Simulation summary

According to LDA, VTaO₅ [Pmc2₁, #26] (+1.5% equibiaxial strain in (001)) has an electron effective mass of 1.53 electron masses.
Experimentally, Bi2Se3 (trigonal, R-3m) has an electron mass of 0.15 m_e (density-of-states). According to r2SCAN, orthorhombic Bi₂Se₃ [Pnma, #62] has an electron effective mass of 0.30 electron masses.
According to HSE06, La₂HoO₄Cl [P4/mmm, #123] has an electron effective mass of 0.59 electron masses.
According to rVV10, C₃₄H₂₂S₄ [C2/m, #12] (under 1 GPa) (remark: doubtful) has an electron effective mass of 1.59 electron masses.